Calculated properties

crystal; space group; theory; result
SrFe2F6; #12; r²SCAN+U; net magnetization 0.70 T
YNiNpO6; #163; r²SCAN+U; "average atomic basin volume of yttrium from Bader analysis 12.8 Å³; average atomic basin volume of nickel from Bader analysis 8.7 Å³; average atomic basin volume of neptunium from Bader analysis 13.0 Å³; average atomic basin volume of oxygen from Bader analysis 13.9 Å³"
Sr2HoIrO6; #12; DFT (r2SCAN); site-projected moment m(Ir), neglecting 4f moments 0.86 μB
La2Co3CuAs4; P-4m2; DFT (r2SCAN); net spin moment 0.0 μB/atom
La3MgNi8; #160; DFT (r2SCAN); "average La Bader charge 1.13 e; average Mg Bader charge 1.51 e; average Ni Bader charge -0.61 e"
CsRbSiTeSeS; #12; hybrid DFT (HSE06); calculated band gap 2.9 eV
Ca2PdPt3Zn4; #115; DFT (r2SCAN); "unscreened plasma frequency 4.24 eV; vF,rms 6.29 ×10⁵ m/s; resistivity–mean free path product (ρλ) 19.1 ×10⁻¹⁶ Ω m²; minimum unscreened plasma frequency 3.75 eV; ωp,max 4.46 eV; figure of merit ρλ along the optimal transport axis 17.4 ×10⁻¹⁶ Ω m²"
La2Pd2Cu; #71; DFT (r2SCAN); "size of the Pd NMR quadrupolar coupling CQ 251 MHz; highest Pd NQR frequency 74.2 MHz; electric field gradient (EFG) Vzz at copper nuclei -5.78 ×10²¹ V/m²; Cu-site field-gradient asymmetry parameter 0.98; size of the Cu NMR quadrupolar coupling CQ 30.7 MHz; highest Cu NQR frequency 17.7 MHz"
pyrochlore Ho2Ru2O7; -; DFT (r2SCAN); E_f -2.5 eV atom⁻¹
CaAg2Al3; #191; DFT (r2SCAN); E_f -0.3 eV atom⁻¹
Sr2Zn2Sb2O; #194; hybrid DFT (HSE06); "calculated minimum direct band gap 1.73 eV; calculated Eg^SOC 0.92 eV; calculated smallest direct gap including spin–orbit coupling (SOC) 1.50 eV"
Ni2RuPdAl4; #166; DFT (r2SCAN); "absorption cross section per unit volume of a small sphere in water from 400 to 700 nm 24 μm²/μm³; absorption cross section per unit volume of a small sphere in water from 700 to 1350 nm 4.9 μm²/μm³"
La7RhPt4; #8; DFT (r2SCAN); "La 5d orbital occupancy per atom 2.0; occupied La 5d band center relative to the Fermi level -2.34 eV; La 4f orbital occupancy per atom 0.2; occupied La 4f band center relative to the Fermi level -2.46 eV; Rh 4d orbital occupancy per atom 8.3; occupied Rh 4d band center relative to the Fermi level -2.67 eV"
MgNi4Zn8; I4/mmm; DFT (r2SCAN); "CIELAB lightness L* 77; CIELAB a* 0.00; CIELAB b* 2; chroma in the CIE L*a*b* colour space 2"
C20H6F8N6O6; #2; hybrid DFT (HSE06); calculated band gap 5.2 eV
LiPb2BrCl4; #12; r²SCAN+rVV10; "average Li Bader charge 0.92 e; average Pb Bader charge 1.31 e; average Br Bader charge -0.62 e; average Cl Bader charge -0.73 e"
SrMo6Te6; #174; r²SCAN+rVV10; "closest Mo–Mo contact distance 2.62 angstrom; closest Mo–Te contact distance 2.81 angstrom; closest Sr–Te contact distance 3.40 angstrom"
Mg3Zr2Pt2; R-3m; DFT (r2SCAN); "unscreened plasma frequency 2.25 eV; vF,rms 2.85 ×10⁵ m/s; resistivity–mean free path product (ρλ) 31.0 ×10⁻¹⁶ Ω m²; minimum unscreened plasma frequency 2.23 eV; ωp,max 2.28 eV; figure of merit ρλ along the optimal transport axis 29.1 ×10⁻¹⁶ Ω m²"
Fe3Rh; #123; DFT (r2SCAN); K0 201 GPa
Sc3ZrIr; C2/m; DFT (r2SCAN); "Sc 3d orbital occupancy per atom 1.8; occupied Sc 3d band center relative to the Fermi level -1.68 eV; Zr 4d orbital occupancy per atom 3.3; occupied Zr 4d band center relative to the Fermi level -1.00 eV; Ir 5d orbital occupancy per atom 8.1; occupied Ir 5d band center relative to the Fermi level -3.09 eV"
La2Pd4AgSb3; #115; DFT (r2SCAN); worst-axis ρ0λ 63.2 ×10⁻¹⁶ Ω m²
Cs2MoSCl5; #107; r²SCAN+U+rVV10; "average atomic basin volume of cesium from Bader analysis 34.7 Å³; average atomic basin volume of molybdenum from Bader analysis 12.1 Å³; average atomic basin volume of sulfur from Bader analysis 30.3 Å³; average atomic basin volume of chlorine from Bader analysis 30.0 Å³"
SiPF; R3m; r²SCAN+rVV10; "electric field gradient (EFG) Vzz at silicon nuclei 1.51 ×10²¹ V/m²; Si-site field-gradient asymmetry parameter 0.00; electric field gradient (EFG) Vzz at phosphorus nuclei -6.36 ×10²¹ V/m²; P-site field-gradient asymmetry parameter 0.00; electric field gradient (EFG) Vzz at fluorine nuclei 10.8 ×10²¹ V/m²; F-site field-gradient asymmetry parameter 0.00"
TmPtGe; #62; DFT (r2SCAN); "Ge 4p orbital occupancy per atom 3.0; occupied Ge 4p band center relative to the Fermi level -3.51 eV"
K2TcO4; #12; DFT (r2SCAN); energy offset ΔE to the next same-spin valence band 0.02 eV
BaSr2In2; #127; DFT (r2SCAN); "absorption cross section per unit volume of a small sphere in water from 400 to 700 nm 46 μm²/μm³; absorption cross section per unit volume of a small sphere in water from 700 to 1350 nm 5.3 μm²/μm³"
Sr3Pd2O6; #15; r²SCAN+SOC; "spin-splitting energy ΔE (VB) 0.00 meV; valence-band linear Rashba/Dresselhaus spin-splitting coefficient 0.00 eV Å; conduction-band spin splitting 0.00 meV; CB spin-splitting coefficient α 0.00 eV Å"
HoP; Fm-3m; DFT (r2SCAN); "average atomic basin volume of holmium from Bader analysis 15.7 Å³; average atomic basin volume of phosphorus from Bader analysis 29.0 Å³"
CaPt2Sb2; #11; DFT (r2SCAN); "average Ca Bader charge 1.48 e; average Pt Bader charge -1.10 e; average Sb Bader charge 0.36 e"
Sr5Cr3F19; P1; r²SCAN+U; net spin moment 0.0 μB/atom
PdAu5Ga4; C2/m; DFT (r2SCAN); "average atomic basin volume of palladium from Bader analysis 18.9 Å³; average atomic basin volume of gold from Bader analysis 21.3 Å³; average atomic basin volume of gallium from Bader analysis 13.9 Å³"
Y2Ni4GeAs3; #115; DFT (r2SCAN); "CIELAB lightness L* 75; CIELAB a* 0.00; CIELAB b* 2; chroma in the CIE L*a*b* colour space 2"